Computed values

HSE06 on r2SCAN+rVV10 geometries predicts that a free-standing (011) film of 5 cation layers cut from non-polar orthorhombic (Pbcn) HfO2 (indexed on a 4.9 × 5.7 × 5.2 Å cell, bare) (remark: not checked against measurements) has a relative energy of the parent bulk polymorph, referenced to bulk monoclinic P21/c of 65.5 meV per cation.

r2SCAN on r2SCAN+rVV10 geometries predicts that a free-standing Hf0.5Zr0.5O2 slab (parent phase: polar orthorhombic Pca21, orientation: (111), cation layers: 5) (polar c axis, layer-by-layer Hf/Zr ordering, 1 adsorbed NH3 per face per 45 Å² surface unit cell) (remark: not checked against measurements) has a relative energy of the parent bulk polymorph, referenced to bulk monoclinic P21/c of 54.6 meV per cation.

r2SCAN+rVV10 gives a free-standing (100) film of 6 cation layers cut from non-polar orthorhombic (Pbcn) ZrO2 (indexed on a 5.0 × 5.6 × 5.2 Å cell, with 1 H2O taken up on each face per 29 Å² cell) (remark: not checked against measurements) a relative energy of the parent bulk polymorph, referenced to bulk monoclinic P21/c of 142.5 meV per cation.